keutschite (AgCu2AsS4)
functional: HSE06
calculated smallest direct band-gap energy Eg,dir: 1.46 eV
bandgap calculated with spin–orbit coupling (SOC): 1.45 eV
theoretical density: 4.60 g/cm³
formation energy ΔEcp relative to the most competing phases: 0 meV/atom